Calculated properties

ruthenium at the Σ17 (410)[001] symmetric tilt grain boundary in fcc copper, taking the place of copper atoms, 3.79 solute atoms per square nanometre | r2SCAN | minimum Ru-Cu distance: 2.61 angstrom | Bader-analysis charge state of the ruthenium solute (negative = electrons gained): 0.01 e | expansion normal to the boundary relative to the clean boundary: -0.04 angstrom